First-principles data

When Sr2MgPt3Ga4 intermetallic (P-4m2) is calculated with DFT (r2SCAN), the real part of the dielectric constant at a wavelength of 633 nm is -11 and the optical dielectric constant (imaginary part, 633 nm) is 15.

When ZrMnFeP2 (I-4m2) is calculated with DFT (r2SCAN), the wavelength of the reflectance dip is 510 nm and the reflectance R(λ_dip) is 39 %.

When Ba2MgHfSe5 (barium magnesium hafnium selenide) (Cmc2_1) is calculated with r2SCAN+rVV10 shifted to the HSE06 gap, the long-wavelength limit of the optical refractive index n_∞ is 2.50, the optical dielectric constant is 6.27, the refractive index at 589 nm is 2.77, the birefringence in the long-wavelength limit is 0.157, the birefringence value (Δn) at λ = 589 nm is 0.334 and the direct absorption onset at α = 1 μm⁻¹ is 2.04 eV.

When CaBi5 intermetallic (Cmmm) is calculated with r2SCAN+rVV10, the Ca 3d partial density of states at the Fermi level per eV per Ca atom is 0.20, the Bi 6s partial density of states at the Fermi level per eV per Bi atom is 0.025 and the Bi 6p partial density of states at the Fermi level per eV per Bi atom is 0.44.

When Sr2YbRuO6 (P21/c) is calculated with DFT (r2SCAN), the conduction-band effective mass along a is 13 mₑ and the electron effective mass along the b axis is 15 mₑ.

When TlSc3(BO3)4 (R32) is calculated with DFT (r2SCAN), the shortest B–O distance is 1.36 Å, the shortest Sc–O distance is 2.09 Å and the shortest Tl–O distance is 2.38 Å.

We ran DFT (r2SCAN) on InGa3Sn3 intermetallic (R-3) and found that its n(Ga 4p) per atom summed over filled states is 2.0, its centre of gravity of the occupied Ga 4p states with respect to the Fermi energy is -3.79 eV, its n(Sn 5s) per atom summed over filled states is 1.6, its centre of gravity of the occupied Sn 5s states with respect to the Fermi energy is -6.56 eV, its n(Sn 5p) per atom summed over filled states is 2.3 and its centre of gravity of the occupied Sn 5p states with respect to the Fermi energy is -3.28 eV.

We ran r2SCAN+U on Mn3VO8 (manganese vanadium oxide) (Cmc2_1) and found that its m*_h,a is 10 mₑ, its c-axis hole effective mass is 10 mₑ and its hole effective mass along [010] is 29 mₑ.